[rev-vdW-DF2] bare (110) surface of NiAl, ordered monolayer of the carboxylic acid C8H8O2 (R-COOH → RCOO* + ½ H2, R = benzyl), grafting density 4.33 molecules/nm², 2 per simulation cell (remark: this kind of calculation missed its lab check; such tilts were far too large): mean tilt of the tails from the surface normal = 47 degrees
[rev-vdW-DF2] bare Ir(111) surface, ordered monolayer of the thiol C12H10S (R-SH → RS* + ½ H2, R = biphenyl-4-yl), grafting density 3.93 molecules/nm², 2 per simulation cell (remark: this kind of calculation missed its lab check; such tilts were far too large): mean tilt of the tails from the surface normal = 30 degrees